{"formula": "gaseous Cr(C2Me2)(CO)4⁺", "case": "doublet, cation of: (2-butyne)tetracarbonylchromium", "xc": "ωB97M-V//ωB97X-D3(BJ)", "ΔEel(doublet → quartet) [eV]": 0.24}
{"formula": "gaseous MnCp(CO)(CNMe)⁻", "case": "doublet, anion of: carbonyl(cyclopentadienyl)(methyl isocyanide)manganese", "xc": "B2GP-PLYP-D3(BJ)//ωB97X-D3(BJ)", "remark": "the quartet is spin-contaminated, so the true gap may differ much", "ΔEel(doublet → quartet) [eV]": 1.02}
{"formula": "gaseous CoCp(CO)(py)⁻", "case": "doublet, anion of: carbonyl(cyclopentadienyl)(pyridine)cobalt", "xc": "r2SCAN-D4//ωB97X-D3(BJ)", "ΔEel(doublet → quartet) [eV]": 0.38}